Calculated properties

The reaction O-H* + SiCl4 + NH3 → O-SiCl3* + NH3·HCl (first ligand exchange) on (101)-oriented alpha-cristobalite SiO2 with a silanol number of 4.9 OH/nm2 (all single silanols) (computational cell spanning 1.63 nm^2) was studied in HSE06-D3(BJ)//r2SCAN+rVV10 with a ωB97M-V cluster correction (remark: r2SCAN+rVV10 missed its lab check on barriers), where its forward barrier from the adsorbed state equals 0.38 eV, its saddle-point energy relative to the reactant asymptote equals -0.80 eV and its backward activation energy from the adsorbed product complex equals 1.42 eV.
The etch step (*N)2SiF2 + HCl(g) → (*N)SiClF2 + *NH (HCl breaking the Si-N back bond; once the site has reacted with 1 HF; the site also has a dative bond to *NH2) on F/NH-terminated β-Si3N4(0001) (6.0 F/nm², 6.0 NH/nm²) (lateral cell size: 1.50 nm²) was studied in r2SCAN+rVV10 (remark: this method missed its lab check on barriers), where its forward barrier from the adsorbed state equals 2.28 eV and its saddle-point energy relative to the separated-reactant asymptote equals 1.92 eV.
The reaction O-H* + Si2Cl6 → O-Si(SiCl3)Cl2* + HCl (first ligand exchange; SiCl3 = trichlorosilyl) on Ge(100)-(2×1) with each dimer carrying OH on one atom and H on the other, OH always on the same side of the row (1.28 nm² simulation cell) was studied in rev-vdW-DF2//r2SCAN+rVV10 (remark: r2SCAN+rVV10 missed its lab check on barriers; a barrierless path may exist; a lower path may exist), where its activation energy (largest minimum-to-saddle rise) equals 0.30 eV, its ΔE_TS with reactants at infinite separation as reference equals -0.40 eV, its backward barrier from the adsorbed products equals 0.50 eV and its energetic span of the reaction path, desorption included (largest rise from any state to a later one) equals 0.30 eV.
The etch step (*Si)3Si(OH) + HCl(g) → (*Si)3SiCl + H2O(g) (HCl replacing OH) on OH-functionalized silicon (111) with a single Si-OH bond at each outermost atom (lateral cell size: 1.15 nm²) was studied in r2SCAN+rVV10 (remark: this method missed its lab check on barriers; a higher saddle may lie on the way; the saddle covers only a later part of the step), where its forward barrier from the adsorbed state equals 0.61 eV.